DFT results

Sn<sub>2</sub>MoZrS<sub>8</sub> (space group C2/m) by r2SCAN → shortest bond length from Mo to its first coordination sphere 2.423 angstrom, longest Mo bond length in the first coordination shell 2.434 angstrom
MoHfTi<sub>2</sub>C<sub>4</sub> (space group C2/m) by r2SCAN → shortest bond length from Mo to its first coordination sphere 2.195 angstrom, longest Mo bond length in the first coordination shell 2.207 angstrom
Mo<sub>3</sub>Ti<sub>4</sub> (space group Cm) by r2SCAN → shortest bond length from Mo to its first coordination sphere 2.584 angstrom, longest Mo bond length in the first coordination shell 3.358 angstrom
MoWNb (space group C2/m) by r2SCAN → shortest bond length from Mo to its first coordination sphere 2.745 angstrom, longest Mo bond length in the first coordination shell 2.786 angstrom